First-principles data

formula & symmetry & system & functional & remark & vacuum work function [eV] \\
\hline
tetragonal intermetallic ZrTiAg(001) surface & P4/nmm, no. 129 & 9.3 Å thick layer & TM & - & 4.26 \\
Pd2AuIn2 & P4/mbm & (100) surface, 3.7 Å film & r2SCAN & - & 4.48 \\
Zr4N5 & - & (100) film, about 11 Å thick & PBEsol & - & 2.53 \\
hexagonal zirconium cobalt silicide ZrCo$_{6}$Si$_{6}$(10$\bar{1}$1) surface & P6/mmm, no. 191 & 3.7 Å thick layer & r2SCAN & - & 4.95 \\
nickel monosilicide & - & thin (001)-oriented layer, ≈11 Å thick, Ni → Pt substitution at the outermost Ni sites & optB88-vdW & - & 4.92 \\
triclinic intermetallic Mn$_{2}$Fe$_{5}$(001) surface & P$\bar{1}$, no. 2 & 12.3 Å thick layer & PBEsol & - & 4.03 \\
monoclinic vanadium aluminum oxide VAlO$_{3}$(100) surface & P2$_{1}$/m, no. 11 & 4.9 Å thick layer & PBEsol & not the ground state & 4.67 \\
intermetallic VCuAl & - & thin (001)-oriented layer, ≈8 Å thick, Cu → Mn substitution at the outermost Cu sites & r2SCAN & - & 3.73 \\